DFT results

transition-state theory on ωB97M-V//r2SCAN+rVV10 run on methylated a-SiO2 slab modeling SiOCH, bearing 2.8 Si-CH3 groups and 1.4 OH groups per nm², pentakis(dimethylamido)tantalum adsorbed on a full inhibitor layer of bis(dimethylamino)dimethylsilane (bound by SiMe2(NMe2)2 + H* → SiC4H12N* + C2H7N; 0.7 per nm²), 1.45 nm² surface unit cell (remark: not checked against measurements; one patch of a glass that a learned potential made; the slab may have a lower form; with estimated vibrations) finished: log10 k_des (k_des in s⁻¹) for desorption of the intact molecule at 150 °C = 10.8, log10 k_des (k_des in s⁻¹) for desorption of the intact molecule at 250 °C = 12.5
transition-state theory on rev-vdW-DF2//r2SCAN+rVV10 run on bare Ru(0001), bis(2,4-dimethylpentadienyl)ruthenium adsorbed on a full inhibitor layer of bis(dimethylamino)dimethylsilane (bound by SiMe2(NMe2)2 → SiC6H17N2* + ½ H2; 1.9 per nm²), 1.57 nm² cell (remark: not checked against measurements; with estimated vibrations) finished: log10 k_des (k_des in s⁻¹) for desorption of the intact molecule at 150 °C = 12.5